Calculated properties

r2SCAN-D4//ωB97X-D3(BJ) run on gas-phase reaction between Sn(CH₃)₄ and SiHCl yielding the insertion product Sn(SiHClCH₃)(CH₃)₃ finished: enthalpy of reaction at 298 K = -249.8 kJ/mol
PBE0-D3(BJ)/SMD//B3LYP-D4 run on aqueous Si-O bond scission in Si(NH₂)₂(OH)-OSiH₃, a silicon oxynitride cluster, by HF in the presence of H₃PO₄, 3 more waters included explicitly, 1 mol dm⁻³ etchant with its components already associated, proceeds associatively (remark: this method missed its lab check; the change with temperature is unreliable; probably overstates the barrier, as another protonated group would leave first) finished: log10(k_Eyring/s⁻¹) per bond at 80 °C with 1 mol/L pre-associated etchant = 3.2, log10(k_Eyring/s⁻¹) per bond at 160 °C with 1 mol/L pre-associated etchant = 4.9